Simulation summary

At the rev-vdW-DF2 level, CH3C(C)NC adsorbed on Al/Co-terminated CoAl(110) precovered with 14.3 Al per nm² (0.91 nm² cell) (remark: this method missed its lab check on clean surfaces; the program warned about an electronic state) shows a change in adsorption energy from the clean surface (positive if weaker) of 0.73 eV. According to ωB97M-V/SMD//B3LYP-D4, the first transition state in the aqueous oxidation of the Si-H bond of SiH2(OH)-H by HO2⁻ (3 further explicit waters, etchant at 1 mol/L, multistep oxidation; at this point: Si-O forms) has a Si-H Wiberg bond order (bond to the leaving group) of 0.88, an intrinsic atomic orbital charge on the central Si of 1.02 e, an intrinsic atomic orbital charge on the leaving H of -0.21 e and a Si-O Wiberg bond order (forming bond) of 0.15. According to DLPNO-CCSD(T)/CBS//B3LYP-D4 plus ωB97M-V/SMD solvation, the Si-N cleavage reaction in silicon nitride wet etching by aqueous HF2⁻ (model cluster SiF3-N(SiH3)2) (1 extra explicit H2O, 1 M etchant, associative mechanism) (remark: this method missed its lab check; with so few waters the barrier may be far off; ωB97M-V's Si-N barriers are far below those from measured etch rates) has a Gibbs energy barrier at 25 °C (largest rise from the reactants or any minimum reached first) of 49.4 kJ/mol and a log10 of the Eyring rate per bond in s⁻¹ (25 °C, 1 mol/L of etchant) of 4.1. According to r2SCAN, Cr_{Ge} in tetragonal GeO2 (global-minimum configuration found for each charge state) (remark: the supercell may bias an open shell's anisotropy; not checked against measurements) has a lowest principal value of the elastic dipole (positive if it expands the crystal) (charge -1, Fermi level at the valence band top) of 2.2 eV, a middle principal value of the elastic dipole (positive if it expands the crystal) (charge -1, Fermi level at the valence band top) of 6.8 eV and a highest principal value of the elastic dipole (positive if it expands the crystal) (charge -1, Fermi level at the valence band top) of 7.1 eV.